bcc columbium, scandium on a lattice site | DFT-PBEsol (remark: this method makes the host too soft in shear; a doubtful electronic state; this method missed its lab check) | slope of the formation energy with tensile biaxial strain in the (110) plane: -19 meV/% | slope of the formation energy with tensile strain under uniaxial stress along [100]: -12 meV/%